Simulation summary

half-Heusler TiPtSn (F-43m) | r²SCAN with independent particles and HSE06's gap | photovoltaic efficiency limit for an absorber thickness of 30 nm 8.6 %